BaCuO2 (space group P3121), (10-10) surface, 11.4 Å film; r²SCAN+rVV10; density of states within about 0.2 eV of the Fermi energy 0.445 states/eV per atom
Ru₂NiCu₅ (space group P3m1, No. 156), (112̄0) facet, t_film = 3.9 Å; PBEsol; density of states within about 0.2 eV of the Fermi energy 0.947 states/eV per atom; spin polarisation near the Fermi level -21.01 %; largest atomic spin magnetic moment 0.597 μB